According to r2SCAN+D3(BJ), orthorhombic Cu2S (Cmcm) has a Voigt–Reuss–Hill shear modulus of 24.39 GPa, a Young's modulus (Voigt–Reuss–Hill average) of 64.66 GPa, a νH of 0.326, a polycrystalline longitudinal sound velocity of 4.088 km/s, a transverse elastic wave velocity in the polycrystal of 2.079 km/s and an elastic Debye temperature θD of 277.5 K. Experimentally, Cu2S (phase not stated) has a Debye temperature of 145 K.

At the MACE-MPA-0 (machine-learned potential) level, tetragonal KLaSn2O6 (P4/mmm) shows a Voigt–Reuss–Hill shear modulus of 82.00 GPa, a Young's modulus (Voigt–Reuss–Hill average) of 207.6 GPa, a νH of 0.266, a polycrystalline longitudinal sound velocity of 6.464 km/s, a transverse elastic wave velocity in the polycrystal of 3.652 km/s and an elastic Debye temperature θD of 504.0 K.

At the r2SCAN level, tetragonal CdHgSe2 (P-4m2) shows a Voigt–Reuss–Hill shear modulus of 14.35 GPa, a Young's modulus (Voigt–Reuss–Hill average) of 39.34 GPa, a ΔE (vs. Pmn21 phase) of 0.79 meV atom⁻¹, a νH of 0.371, a polycrystalline longitudinal sound velocity of 3.238 km/s and a transverse elastic wave velocity in the polycrystal of 1.467 km/s.

According to PET-MAD-S 1.6 (machine-learned potential), Sn3Si4Ge7 (R3m) has a Voigt–Reuss–Hill shear modulus of 35.38 GPa, a Young's modulus (Voigt–Reuss–Hill average) of 89.62 GPa, an elastic stiffness c11 of 115.0 GPa, an elastic stiffness c12 of 40.94 GPa, an elastic stiffness c13 of 33.40 GPa and an elastic stiffness c33 of 130.6 GPa.

At the PBEsol level, cubic Sr2HfSiO6 (Fm-3m) shows a Voigt–Reuss–Hill shear modulus of 120.3 GPa, a Young's modulus (Voigt–Reuss–Hill average) of 299.9 GPa, an elastic stiffness c11 of 351.9 GPa, an elastic stiffness c12 of 119.6 GPa and an elastic stiffness c44 of 123.2 GPa.

At the GFN1-xTB (tight binding) level, orthorhombic Ga5P2As2Sb (Imm2) shows a Voigt–Reuss–Hill shear modulus of 29.41 GPa, a Young's modulus (Voigt–Reuss–Hill average) of 76.04 GPa, a νH of 0.293, an estimated Vickers hardness (empirical correlation) of 4.441 GPa, a polycrystalline longitudinal sound velocity of 4.641 km/s and a transverse elastic wave velocity in the polycrystal of 2.512 km/s.

At the LDA level, cubic La2CoMnO6 (Fm-3m) shows a Voigt–Reuss–Hill shear modulus of 109.6 GPa, a Young's modulus (Voigt–Reuss–Hill average) of 283.6 GPa, an elastic stiffness c11 of 396.1 GPa, an elastic stiffness c12 of 145.2 GPa, an elastic stiffness c44 of 100.2 GPa and a largest atomic spin magnetic moment of 2.490 Bohr magnetons.

According to PET-OMat-S (machine-learned potential), orthorhombic Zn3SSeTe (Imm2) has a Voigt–Reuss–Hill shear modulus of 26.14 GPa, a Young's modulus (Voigt–Reuss–Hill average) of 67.55 GPa, a νH of 0.292, a polycrystalline longitudinal sound velocity of 4.240 km/s, a transverse elastic wave velocity in the polycrystal of 2.298 km/s and an elastic Debye temperature θD of 263.6 K.

According to GFN1-xTB (tight binding), Al3Ga3P2As4 (Cm) has a Voigt–Reuss–Hill shear modulus of 32.29 GPa, a Young's modulus (Voigt–Reuss–Hill average) of 82.87 GPa, a νH of 0.283, an estimated Vickers hardness (empirical correlation) of 4.875 GPa, a polycrystalline longitudinal sound velocity of 5.151 km/s and a transverse elastic wave velocity in the polycrystal of 2.832 km/s.

According to PBEsol, rock-salt SnS (Fm-3m) has a Voigt–Reuss–Hill shear modulus of 33.64 GPa, a Young's modulus (Voigt–Reuss–Hill average) of 85.21 GPa, an elastic stiffness c11 of 154.7 GPa, an elastic stiffness c12 of 13.85 GPa, an elastic stiffness c44 of 19.49 GPa and a νH of 0.266. Experimentally, SnS (Pnma) has a shear modulus of 14.5 GPa (ultrasonic pulse echo), a Young's modulus of 39.6 GPa (ultrasonic pulse echo) and a Poisson's ratio of 0.37 (ultrasonic pulse echo).

According to LDA, rhombohedral Sn2SSe (R-3m) has a Voigt–Reuss–Hill shear modulus of 34.53 GPa, a Young's modulus (Voigt–Reuss–Hill average) of 87.80 GPa, an elastic stiffness c11 of 108.7 GPa, an elastic stiffness c12 of 33.19 GPa, an elastic stiffness c13 of 50.72 GPa and an elastic stiffness c33 of 88.90 GPa.

According to PET-MAD-S 1.6 (machine-learned potential), rock-salt InSe (Fm-3m) has a Voigt–Reuss–Hill shear modulus of 21.96 GPa, a Young's modulus (Voigt–Reuss–Hill average) of 57.74 GPa, an elastic stiffness c11 of 86.71 GPa, an elastic stiffness c12 of 34.54 GPa, an elastic stiffness c44 of 19.57 GPa and a νH of 0.315.

According to SevenNet-0 (machine-learned potential), ThRu2Ge2 (I4/mmm) has a Voigt–Reuss–Hill shear modulus of 31.31 GPa, a Young's modulus (Voigt–Reuss–Hill average) of 87.58 GPa, an elastic stiffness c11 of 201.1 GPa, an elastic stiffness c12 of 112.4 GPa, an elastic stiffness c13 of 116.5 GPa and an elastic stiffness c33 of 199.4 GPa.

At the MACE-MPA-0 (machine-learned potential) level, rhombohedral ScGa2AlO6 (R3) shows a Voigt–Reuss–Hill shear modulus of 84.65 GPa, a Young's modulus (Voigt–Reuss–Hill average) of 220.3 GPa, an elastic stiffness c11 of 347.3 GPa, an elastic stiffness c12 of 159.6 GPa, an elastic stiffness c13 of 103.6 GPa and an elastic stiffness c33 of 266.4 GPa.

At the PET-OMat-S (machine-learned potential) level, orthorhombic YScInN3 (Imm2) shows a Voigt–Reuss–Hill shear modulus of 94.03 GPa, a Young's modulus (Voigt–Reuss–Hill average) of 236.2 GPa, a νH of 0.256, a polycrystalline longitudinal sound velocity of 6.841 km/s, a transverse elastic wave velocity in the polycrystal of 3.918 km/s and an elastic Debye temperature θD of 549.2 K.

At the MACE-MPA-0+D3(BJ) (machine-learned potential) level, monoclinic Cd4HgS5 (Cm) shows a Voigt–Reuss–Hill shear modulus of 12.33 GPa and a Young's modulus (Voigt–Reuss–Hill average) of 34.48 GPa.

At the MACE-MPA-0 (machine-learned potential) level, cubic Mo3Pt (Pm-3m) shows a Voigt–Reuss–Hill shear modulus of 80.33 GPa, a Young's modulus (Voigt–Reuss–Hill average) of 219.7 GPa, an elastic stiffness c11 of 351.4 GPa, an elastic stiffness c12 of 238.2 GPa, an elastic stiffness c44 of 101.6 GPa and a νH of 0.367.

At the PBE level, zinc-blende GaAs shows a Voigt–Reuss–Hill shear modulus of 40.59 GPa, a Young's modulus (Voigt–Reuss–Hill average) of 99.65 GPa, an elastic stiffness c11 of 99.35 GPa, an elastic stiffness c12 of 41.70 GPa and an elastic stiffness c44 of 51.07 GPa. In the lab, it shows a shear modulus of 46.6 GPa, a Young's modulus of 117 GPa, a C11 of 119 GPa (300 K), a C12 of 53.2 GPa and a C44 of 60.4 GPa.

At the PBEsol level, RbBF4 (Cmcm) shows a Voigt–Reuss–Hill shear modulus of 5.56 GPa, a Young's modulus (Voigt–Reuss–Hill average) of 14.77 GPa, a νH of 0.330, a polycrystalline longitudinal sound velocity of 2.884 km/s and a transverse elastic wave velocity in the polycrystal of 1.454 km/s.

At the PET-OMat-S (machine-learned potential) level, trigonal Ir4CoAl3 (P3m1) shows a Voigt–Reuss–Hill shear modulus of 113.8 GPa, a Young's modulus (Voigt–Reuss–Hill average) of 291.1 GPa, an elastic stiffness c11 of 385.8 GPa, an elastic stiffness c12 of 126.7 GPa, an elastic stiffness c13 of 133.5 GPa and an elastic stiffness c33 of 416.8 GPa.

According to PET-OMat-S+D3(BJ) (machine-learned potential), rhombohedral InSbSeTe2 (R3m) has a Voigt–Reuss–Hill shear modulus of 11.62 GPa, a Young's modulus (Voigt–Reuss–Hill average) of 31.33 GPa, an elastic stiffness c11 of 68.10 GPa, an elastic stiffness c12 of 34.08 GPa, an elastic stiffness c13 of 23.86 GPa and an elastic stiffness c33 of 34.98 GPa.

According to PET-OMat-S (machine-learned potential), CoCu (Fd-3m) has a Voigt–Reuss–Hill shear modulus of 70.81 GPa, a Young's modulus (Voigt–Reuss–Hill average) of 186.4 GPa, a maximum phonon frequency at Γ (simulation cell) of 279.1 cm-1, a configurational energy (R-3m ordering taken as zero) of -3.282 meV atom⁻¹, a νH of 0.316 and a polycrystalline longitudinal sound velocity of 5.413 km/s.

According to LDA, 2H-SiGe has a Voigt–Reuss–Hill shear modulus of 58.28 GPa, a Young's modulus (Voigt–Reuss–Hill average) of 142.6 GPa and a ΔE (vs. P3m1 phase) of 13.36 meV atom⁻¹.

At the MACE-MPA-0 (machine-learned potential) level, RuCoCuAl (F-43m) shows a Voigt–Reuss–Hill shear modulus of 68.67 GPa, a Young's modulus (Voigt–Reuss–Hill average) of 182.6 GPa, an elastic stiffness c11 of 221.9 GPa, an elastic stiffness c12 of 156.3 GPa, an elastic stiffness c44 of 112.1 GPa and a νH of 0.329.